Q: What does r2SCAN+rVV10 with HSE06 band edges give for the 2D heterostructure WTe2/PtTeS (remark: unreliable, as it has next to no gap; this method failed a lab check: barrier for holes)?
A: The valence band offset Ev(PtTeS) − Ev(WTe2) is -1.34 eV.

Task: estimate the r2SCAN+rVV10 with HSE06 band edges result for PtTeSe on MoO3 (remark: unreliable, as it has next to no gap).
Answer: conduction band offset Ec(PtTeSe) − Ec(MoO3) 0.808 eV

Task: estimate the r2SCAN+rVV10 result for As2O5(110) (P212121)/Cs2O(10-14) (R-3m).
Answer: W_sep 1.81 J m-2, closest atomic contact across the interface 1.63 angstrom and interfacial dipole 3.65 eV

Q: What does r2SCAN+rVV10 give for CaPtO3(001) (Cmcm)/CdTe(110) (F-43m)?
A: The closest atomic contact across the interface is 2.05 angstrom.